DFT results

Cu(CH3CH(CH2)NC(CH3)NCH(CH3)CH3) adsorbed on Al-terminated θ-CuAl2(001) by RPBE//rev-vdW-DF2 (remark: the same calculation in rev-vdW-DF2 missed its lab check) → formation energy referenced to solid Cu and gas-phase CH4, NH3 and H2 8.32 eV